Computed values

DFT (PBEsol) run on Co4 La3 Y1 (Imm2) finished: compression modulus = 79 GPa
r2SCAN meta-GGA run on Ag1 Mg1 O6 Se2 (C2/m), +1.2% uniaxial deformation along [100] finished: longest Mg bond length in the first coordination shell = 2.146 Å, average lateral strain = -0.227 %
vdW-DF3-opt1 run on YZrSb2 (C2/m) finished: density of states within about 0.4 eV of the Fermi energy = 0.487 states/eV per atom
DFT (PBEsol) run on CdHg3ZnTe5 (R3m) (remark: without LO-TO splitting) finished: top zone-centre optical mode = 179 1/cm
HSE06 hybrid DFT run on Nb1 Sb2 Si2 Zr1 (P4mm) finished: density of states within about 0.2 eV of the Fermi energy = 0.226 states/eV per atom, Hill-averaged shear modulus GH = 103.2 GPa, Hill Young's modulus EH = 245.9 GPa, stiffness matrix element C11 = 233.7 GPa, stiffness matrix element C12 = 74.38 GPa, stiffness matrix element C13 = 78.88 GPa
DFT (PBEsol) run on KTlLi4Nb2S8 (Pm) finished: lowest q = 0 optical phonon frequency ν_opt (minus sign if imaginary) = -25.54 1/cm, average high-frequency dielectric constant = 4.112, static refractive index n(0) averaged over directions = 2.028
r2SCAN meta-GGA run on Be1 Se6 Zn5 (P3m1) finished: mass density = 5.128 g/cm³, average nearest-neighbour interatomic distance = 2.397 Å, a = 3.941 Å, c lattice constant = 19.49 Å, ⟨d⟩ from the Be site to its 4 NNs = 2.338 Å
DFT (PBEsol) run on Ag1 Cu1 S4 Ti1 Zn1 (I-4) finished: electron effective mass m* = 1.27 mₑ
PET-OMat-S+D3(BJ) (machine-learned potential) run on Al1 La1 S1 Se1 (Pm) finished: atomic volume = 23 Å3/atom
HSE06 hybrid DFT run on Mg1 Ti2 Zr1 (P4mm) (remark: doubtful: it includes the strain energy of another functional's geometry) finished: E_form = 0.0 eV per atom
r2SCAN+SOC run on As3 Cu1 Zr2 (P-4m2) finished: atomic volume = 18 Å3/atom
BEEF-vdW run on Ag2 Ca1 (Imma), +3% (010) biaxial strain, out-of-plane dimension fixed finished: calculated bandgap = 0.0 eV